Computed values

Task: estimate the r2SCAN+rVV10 result for the reaction O-H* + W(NtBu)2(NMe2)2 → O-W(NtBu)2(NMe2)* + HNMe2 (first ligand exchange) on hydroxylated monoclinic HfO2(-111), with 2.3 terminal OH and 2.3 bridging OH per nm² (1.31 nm² cell).
Answer: bond distance of the new W-O bond in the product state 1.92 Å